DFT results

1. trigonal W<sub>3</sub>MoSe<sub>5</sub>Te<sub>3</sub> (space group No. 156), neutral Vac<sub>Se</sub> defect (site 2 of 5), 36-atom cell, from the pure elements: rev-vdW-DF2 defect formation energy 3.27 eV
2. B20 NiSi(001) surface (space group No. 198), 8.9 Å film: PBE work function 4.72 eV [measured: NiSi (Pnma): work function 4.82 eV]